Calculated properties

atomic fluorine adsorbed on iridium (211) by rev-vdW-DF2 -> shortest bond from adsorbate F to surface Ir 2.14 Å
HF adsorbed on bare IrO2(110), coverage 0.83 per nm², reacted: split into F (on Ir) and H (on O), 1 F-H bond opened by r²SCAN+rVV10 (remark: the thin slab distorts) -> shortest bond from adsorbate F to surface Ir 1.93 Å, shortest bond from adsorbate H to surface O 0.98 Å, shortest hydrogen bond (O-H···F, from the surface's H to the acceptor) 2.03 Å